Simulation summary

Q: What does SCAN+rVV10 give for the neutral point defect F$_\text{i}$ in Rb$_2$NaRhBr$_6$ (P-3m1) (cell size N$_{atoms}$ = 30)?
A: The total spin moment per cell is 1.001 μB and the largest local magnetic moment (spin contribution) is 0.270 μB.

Q: What does optB86b-vdW give for the point defect Bi$_\text{Se}$ (next to 3 Cd and 1 Zn) in Cd$_3$Zn$_5$S$_5$Se$_3$ (Pm) (substituted fraction x = 1/6) (remark: doubtful)?
A: The total spin moment per cell is 0.095 μB and the largest local magnetic moment (spin contribution) is 0.028 μB.

Q: What does DD-PBE0 give for the point defect Fe$_\text{Te}$ in hexagonal gallium telluride (P6$_3$/mmc) (substituted fraction x = 1/16) (remark: doubtful: the moment doesn't fit the electron count, so bands are partly filled on this k-mesh)?
A: The total spin moment per cell is 3.5 μB and the largest local magnetic moment (spin contribution) is 3.208 μB.

Task: estimate the r²SCAN result for the neutral point defect Y$_\text{i}$ in melilite-type Be$_2$Y$_2$SiO$_7$ (cell size N$_{atoms}$ = 48).
Answer: total spin moment per cell 1 μB

Task: estimate the GGA-PBEsol result for the point defect Cd$_\text{Ga}$ (site 2 of 3) in Ga$_3$Al$_3$AsSb$_5$ (P3m1) (substituted fraction x = 1/12) (remark: doubtful: the moment doesn't fit the electron count, so bands are partly filled on this k-mesh).
Answer: total spin moment per cell 0.506 μB and largest local magnetic moment (spin contribution) 0.042 μB

Q: What does PBEsol+SOC give for the point defect Cl$_\text{S}$ (site 2 of 4) in Sn$_2$WMoS$_8$ (P-6m2) (doped with 12.5% chlorine) (remark: doubtful)?
A: The total spin moment per cell is 0.456 μB, the largest local magnetic moment (spin contribution) is 0.359 μB and the highest atom-resolved orbital moment m$_L$ in absolute value is 0.033 μB.

Task: estimate the r²SCAN+D3(BJ) result for a neutral In vacancy (site 2 of 2) in Sc5In2GaN8 (Cm) (32-atom cell) (remark: doubtful: the moment doesn't fit the electron count, so bands are partly filled on this k-mesh).
Answer: total spin moment per cell 2.312 μB and largest local magnetic moment (spin contribution) 0.327 μB

Task: estimate the r²SCAN result for the point defect Zn$_\text{Mn}$ in SrMn$_2$F$_6$ (C2/m) (substituted fraction x = 1/8) (remark: not the ground state).
Answer: total spin moment per cell 35 μB and largest local magnetic moment (spin contribution) 4.373 μB

Q: What does r²SCAN+D3(BJ) give for the neutral point defect V$_\text{Zn}$ (site 2 of 3) in ZnO (zinc oxide) (R3m) (cell size N$_{atoms}$ = 24)?
A: The total spin moment per cell is 1.918 μB and the largest local magnetic moment (spin contribution) is 0.385 μB.

Q: What does LDA give for Hg substituting for Al (site 1 of 2) in InGaAl2N4 (I-4) (1 in 8) (remark: doubtful)?
A: The total spin moment per cell is 0.330 μB and the largest local magnetic moment (spin contribution) is 0.028 μB.

Q: What does r²SCAN give for the point defect Nb$_\text{Se}$ in MgSeO$_4$ (magnesium selenate) (I-4) (substituted fraction x = 1/8)?
A: The total spin moment per cell is 1 μB and the largest local magnetic moment (spin contribution) is 0.238 μB.

Task: estimate the GGA-PBEsol result for the neutral point defect V$_\text{Zn}$ (site 1 of 7) in MgZn$_7$O$_8$ (Cm) (cell size N$_{atoms}$ = 32) (remark: doubtful: the moment doesn't fit the electron count, so bands are partly filled on this k-mesh).
Answer: total spin moment per cell 1.711 μB and largest local magnetic moment (spin contribution) 0.323 μB